Computed values

1. Si$_{2}$CN$_{4}$ (silicon carbodiimide nitride) (space group Aea2), Au-for-Si substitution: DFT (r2SCAN) (remark: this charge state isn't settled) distance between Au and its nearest neighbor C in the +2 charge state 1.94 Å, off-center displacement of Au (charge state +2) 1.13 Å, distance between Au and its nearest neighbor N in the 0 charge state 2.01 Å, off-center displacement of Au (charge state 0) 0.51 Å, distance between Au and its nearest neighbor N in the -1 charge state 2.00 Å, off-center displacement of Au (charge state -1) 0.58 Å